DFT results

Ba–Pb pair (neutral atoms, isolated), lowest-energy electronic solution found, classical scattering integral over the repulsive part of the pair potential, energy as ECM | scalar-relativistic ωB97M-V (remark: not checked against measurements) | diffusion cross section at 100 eV: 6.52 Å² | diffusion cross section at 300 eV: 4.14 Å² | diffusion cross section at 1000 eV: 2.39 Å² | diffusion cross section at 3000 eV: 1.33 Å²
gas-phase reaction BCl2(OiPr) → BCl(OiPr) + Cl | a collision-limit estimate on CCSD(T)//PBE0-D3(BJ) (remark: not checked against measurements) | log10(k∞,max/s⁻¹) at 200 °C: -37.4 | log10(k∞,max/s⁻¹) at 300 °C: -27.9 | log10(k∞,max/s⁻¹) at 400 °C: -21.2
Ru(0001) with 8.9 F per nm² on its terrace, etch step *RuF4 + *F → RuF5(g) (the Ru is an adatom, and takes F from the terrace), 1.01 nm² cell | RPBE//r²SCAN+rVV10 (remark: not checked against measurements; its electronic state is in doubt) | E(adsorbed product, lowest form found) − E(reactant state): -0.38 eV
silicon-I, rhenium at a substitutional site (ReSi), ground-state configuration in each charge state | hybrid DFT (HSE06) | diagonal component of the isotropic elastic dipole tensor, P11 = P22 = P33 (charge state +1, EF at VBM, positive for lattice expansion): 2.1 eV